First-principles data

Formula & Symmetry & Theory & Alloy formation enthalpy from the P3m1 parent compounds InSbS$_3$ and InSbTe$_3$ [meV per atom] \\
\hline
In2Sb2TeS5 & Cm & r²SCAN+D3(BJ)-ATM & 50.6 \\